Q: What does r2SCAN give for HfPdPt₆ [#123]?
A: The dip position in the reflection spectrum is 630 nm and the reflectivity at the dip is 54 %.

Task: estimate the r2SCAN result for Ac2HfO2N2 [I4/mmm].
Answer: electron effective mass 0.48 m₀

Task: estimate the r2SCAN result for K₃RhO₄ [#2].
Answer: average QTAIM atomic volume of K 19.4 Å^3, average QTAIM atomic volume of Rh 12.6 Å^3 and average QTAIM atomic volume of O 16.3 Å^3

Task: estimate the r2SCAN result for YSc₄Mg [#123].
Answer: optical absorption per unit volume of a small spherical particle in water between 400 and 700 nm 24 μm²/μm³ and optical absorption per unit volume of a small spherical particle in water between 700 and 1350 nm 6.6 μm²/μm³